r²SCAN predicts that the C15 LaNi$_2$ (111) surface (spin-paired calculation) has a γ$_{surf}$ of 1.0 J/m².

r²SCAN predicts that the (201) surface of BiSbCl8 (Pnma) has a γ$_{surf}$ of 0.0 J/m².

r²SCAN predicts that the NaFeS$_2$ (101) surface (I-42d) (remark: perhaps lowered by a distortion) has a γ$_{surf}$ of 0.7 J/m².

r²SCAN gives the Mn$_2$Ir (021) surface (Cmcm) a γ$_{surf}$ of 2.0 J/m².

GGA-PBEsol gives the HfNbMn$_4$ (20-23) surface (P6$_3$mc) a γ$_{surf}$ of 3.2 J/m².

GGA-PBEsol predicts that the ZrTiVMn$_3$ (20-23) surface (P6$_3$mc) (spin-paired calculation) has a γ$_{surf}$ of 3.0 J/m².

r²SCAN gives the Fe$_{24}$AsSe$_3$S$_{20}$ (001) surface (Cmm2) a γ$_{surf}$ of 0.0 J/m².

r2SCAN+rVV10 predicts that the K$_2$AuBi (110) surface (Cmcm) has a γ$_{surf}$ of 0.4 J/m².

r²SCAN gives the Hf$_2$Si (110) surface (I4/mcm) a γ$_{surf}$ of 2.7 J/m².

r²SCAN predicts that the Nb$_6$WBi (211) surface (Pm-3) has a γ$_{surf}$ of 2.2 J/m².

GGA-PBEsol gives the ScHf$_2$Ni$_9$ (02-21) surface (R-3m) (spin-paired calculation) a γ$_{surf}$ of 2.4 J/m².

r²SCAN predicts that the (211) surface of Au4ZnGa7 (P-43m) has a γ$_{surf}$ of 0.9 J/m².

r²SCAN gives the Li$_2$Mn$_2$GaTe$_5$ (3-10) surface (P1) a γ$_{surf}$ of 0.3 J/m².

r²SCAN gives the (010) surface of YFe4Si2 (Pnnm) a γ$_{surf}$ of 2.0 J/m².

r²SCAN predicts that the Na$_2$MgIn$_7$ (001) surface (P-4m2) has a γ$_{surf}$ of 0.6 J/m².

r²SCAN predicts that the VN (11-22) surface (P-62m) has a γ$_{surf}$ of 2.4 J/m².

r²SCAN predicts that the (210) surface of TaNiAs (Pnma) (no spin) has a γ$_{surf}$ of 1.4 J/m².

r²SCAN predicts that the (132) surface of KTlBiF6 (Pmmm) has a γ$_{surf}$ of 0.3 J/m².

r²SCAN gives the (02-21) surface of Hf2Mn3Al (R-3m) a γ$_{surf}$ of 2.1 J/m².

r2SCAN+rVV10 predicts that the ReTeS (211) surface (F-43m) (remark: may be polar) has a γ$_{surf}$ of 1.1 J/m².

r²SCAN gives the (10-10) surface of R8 Ge (R-3) a γ$_{surf}$ of 0.8 J/m². In the lab, Ge (Fd-3m) shows a surface energy of 1.06 J/m² ({111} implied).

r²SCAN gives the NiPd$_2$Ag (001) surface (P4/mmm) a γ$_{surf}$ of 1.3 J/m².

r²SCAN gives the (100) surface of Rh3O4F (Cm) (remark: may be polar) a γ$_{surf}$ of 0.5 J/m².

GGA-PBEsol predicts that the (100) surface of rock-salt GeSe (Fm-3m) has a γ$_{surf}$ of 0.2 J/m².